Computed values

Sr<sub>3</sub>SbO (110) surface (space group No. 221) | RPBE | E<sub>ad</sub> of C using RPBE: 4.09 eV